Computed values

Within PET-OMAD-S (machine-learned potential), AgTa$_3$ (space group Pm$\bar{3}$n, cubic) is found to have a formation enthalpy of 0.23 eV atom⁻¹.
Ga$_2$LaPd$_2$Sc (space group P$\bar{3}$m1, trigonal) was studied in r2SCAN, where its formation enthalpy equals -0.91 eV atom⁻¹.
BeCu$_2$I$_4$ (space group I$\bar{4}$2m, tetragonal) was studied in r²SCAN+D4, where its formation enthalpy equals -0.58 eV atom⁻¹.
Within r²SCAN+rVV10, CuGaZr (space group F$\bar{4}$3m, cubic) is found to have a formation enthalpy of -0.45 eV atom⁻¹.